Simulation summary

crystal	symmetry	method	remark	mixing enthalpy with respect to C2/m Mg$_{5}$HgO$_{6}$ and C2/m Zn$_{5}$HgO$_{6}$ [meV per atom]
Hg1 Mg2 O6 Zn3	#5	LDA	doubtful: the cell and its end members may not have kept one structure	-7.786